lead metaniobate (P-3) | DD-r2SCANH with spin-orbit coupling | calculated energy gap 4.2 eV
Ni3Be4Si2 (R3m) | GGA-PBEsol | calculated energy gap 0.0 eV
Ag2HgSnTe4 (I-4) | r2SCAN+rVV10 (remark: without spin-orbit coupling) | calculated energy gap 0.1 eV
Mg2AsI6Br (P-1) | HSE | calculated energy gap 3.3 eV